Formula	Space group	System	Method	Result
(001) ThCr2Si2-type BaRu2As2 surface	-	-	DFT-r2SCAN	surface energy σ 0.7 J/m^2
Ga2GeTe	Pmn21, no. 31	-	QSGW with the vertex	Eg (QSGW with vertex corrections) 0.59 eV; Eg^dir (QSGW + vertex) 0.62 eV
CaRh2P2	I4/mmm	-	revTPSS	cell volume per atom 15 Å3/atom
Be2AlPN4	Pmn21, no. 31	-	DFT-HSE06	κ_lat (a axis, 300 K, HSE06 BTE) 116.50 W/(m·K); κph,b (300 K, HSE06 BTE) 86.27 W/(m·K); c-axis κl at T = 300 K obtained by solving the BTE at the HSE06 level 107.90 W/(m·K); phonon mean-free-path at a normalised accumulated thermal conductivity of 0.5 at 300 K (Peierls–Boltzmann equation, HSE06) 192.2 nm; mean lattice contribution to the thermal conductivity at 300 K with all elements monoisotopic (Boltzmann equation, HSE06) 103.77 W/(m·K); four-phonon scattering fraction for heat-carrying phonons at 300 K (BTE, HSE06) 1.5 %
Ge7Si	P-43m	-	r2SCANh	theoretical band gap Eg 0.9 eV
Li2Cu9NiGa4S16	P-42m	-	DFT-r2SCAN	cell volume per atom 18 Å3/atom
BaPb14Ti16SnO48	P4mm, no. 99	-	DFT-r2SCAN	bulk modulus B 72 GPa
Ti3SeS5	Pmn21	(021) surface	r2SCAN+rVV10	surface energy σ 0.3 J/m^2
cubic perovskite PbMoO3	-	-	DFT-r2SCAN	ΔEf -1.7 eV atom⁻¹
Cs2NdIO6	Fm-3m, no. 225	-	r2SCAN+rVV10	cell volume per atom 16 Å3/atom
copper nickel palladium oxide (Cu3NiPd2O6)	Pmmm, no. 47	-	DFT-r2SCAN	magnetic moment per atom 0.0 μ_B/atom
In2C3Te3	P-3m1, no. 164	-	r2SCAN+rVV10	G 20 GPa; Young's modulus (Y) 53 GPa